First-principles data

PBEsol predicts that Co4ZrY (#216) (under an applied pressure of 15 GPa) has a lattice constant a of 6.738 Å, a density of 9.030 g/cm³, a mean distance to the nearest neighbour of 2.517 Å and a mean distance from the Co site to its 6 nearest neighbours of 2.382 Å. PBE+D3(BJ) gives Al2B3N4P (R3m) a lattice constant a of 2.687 Å, a lattice constant c of 42.44 Å, a density of 3.255 g/cm³ and a mean distance to the nearest neighbour of 1.697 Å.